## Fe$_{24}$Ta$_{27}$Si [R-3m]
r²SCAN results
bulk elastic modulus: 201 GPa

## Co2Ge3TaO12 [Cmm2]
r2SCAN+U results
bulk elastic modulus: 234 GPa